| Formula | Symmetry | Case | Theory | Remark | Result |
|---|---|---|---|---|---|
| GaAl2N2P | #156 | C-on-N substitution (site 1 of 4), x_C = 6.25% | OFR2 | - | electronic density of states near the Fermi level (within about 0.4 eV) 0.056 states/eV per atom |
| strontium molybdenum fluoride SrMoF6 | #225 | (110) face, 9.2 Å thick | HSE06 hybrid DFT | - | magnetic moment per atom 0.25 μB/atom |
| V4SbSe8 | #216 | - | r2SCAN meta-GGA | - | unit-cell parameter a 10.60 Å; D_calc 5.341 g/cm^3; avg. NN distance r_NN 2.542 Å; shortest interatomic contact 2.480 Å |
| lanthanum platinum oxide LaPtO4 | #2 | - | BEEF-vdW | - | electronic density of states near the Fermi level (within about 0.4 eV) 0.569 states/eV per atom |
| SrAsH | #11 | (110) face, 6.3 Å thick | HISS | - | conduction band minimum below the vacuum level 2.06 eV |
| Mn7VB8 | C2 | close pair | r2SCAN meta-GGA | - | shortest V–V distance 2.618 Å |
| Sr-Au-Al compound Sr2AuAl | #160 | neutral Sr vacancy (site 2 of 2), 52-atom supercell, referenced to the pure elements | BEEF-vdW | doubtful: it includes the strain energy of another functional's geometry | defect formation energy 1.75 eV |
| Zn-In-Al compound Zn2InAl2 | - | slab cut parallel to the (100) plane, film thickness ~10 Å, plane indexed on the ordered lattice, Sn replacing the outermost In atoms | DFT (PBEsol) | - | work function φ 4.43 eV |
| indium gallium aluminum arsenide In2Ga3AlAs6 | #115 | Sn-on-Ga substitution (site 2 of 2), 1 of 6 replaced | r2SCAN meta-GGA | - | energy of substitution 1.46 eV |
| barium platinum gallium germanide Ba2Pt6GaGe | #166 | neutral Ba vacancy, supercell of 30 atoms | r2SCAN+D3(BJ)-ATM | - | electronic density of states near the Fermi level (within about 0.4 eV) 0.333 states/eV per atom |
| Au-Ag-In compound Au4Ag3In2 | - | slab cut parallel to the (001) plane, film thickness ~8 Å, plane indexed on the ordered lattice, Cu replacing the outermost Ag atoms | DFT-LDA | - | work function φ 4.49 eV |
| lanthanum nickel antimonide LaNiSb | #194 | Pb-on-Sb substitution, 1 of 8 replaced | mBEEF | doubtful: it includes the strain energy of another functional's geometry | energy of substitution 1.45 eV |
| Ti-W-Mn compound TiWMn4 | #216 | - | r2SCAN+rVV10 | - | electronic density of states near the Fermi level (within about 0.4 eV) 1.315 states/eV per atom |
| CaCu2Al2 | P4/nmm | (100) surface, 6.2 Å film | DFT (PBEsol) | - | work function φ 3.70 eV |
| strontium molybdenum nickel phosphide SrMoNiP2 | #119 | neutral P vacancy, supercell of 25 atoms | r2SCAN meta-GGA | - | electronic density of states near the Fermi level (within about 0.4 eV) 0.571 states/eV per atom |
| RbWCl6 | R-3m | V substituting for W, 1 in 4 | r2SCAN+rVV10 | doubtful: the cells may be in different spin or electronic states, so their differences needn't come from the stated change | electronic density of states near the Fermi level (within about 0.4 eV) 0.280 states/eV per atom |